## VZrTaN3 in #174, lattice fixed to that of TaNbVN3
PBEsol results
ρph(300 K) in the ab plane: 43.59 μΩ·cm
c-axis ρe-ph at 300 K: 33.13 μΩ·cm
electron-phonon interaction constant lambda: 0.428
electron mean free path at 300 K: 5.775 nm

## NiCu3 in #194, lattice fixed to that of Cu3Al
PBEsol results
ρph(300 K) in the ab plane: 5.073 μΩ·cm
c-axis ρe-ph at 300 K: 4.104 μΩ·cm
electron-phonon interaction constant lambda: 0.125
electron mean free path at 300 K: 19.97 nm
lab value: unstrained Cu0.75Ni0.25 (alloy, Fm-3m): resistivity 30.6 μΩ cm (polycrystal, 293 K, annealed, nominal composition)

## Hf2O in #164
r2SCAN results
ρph(300 K) in the ab plane: 30.75 μΩ·cm
c-axis ρe-ph at 300 K: 14.54 μΩ·cm
electron-phonon interaction constant lambda: 0.352
electron mean free path at 300 K: 8.461 nm

## Ga3Sb2 in #164
PBEsol results
ρph(300 K) in the ab plane: 30.05 μΩ·cm
c-axis ρe-ph at 300 K: 29.46 μΩ·cm
electron-phonon interaction constant lambda: 0.696
electron mean free path at 300 K: 6.175 nm